According to r2SCAN+rVV10, the (001) surface of Mn3Si4 (space group I4/mmm) (9.2 Å film) has a total magnetic moment per atom of 0.24 μB per atom.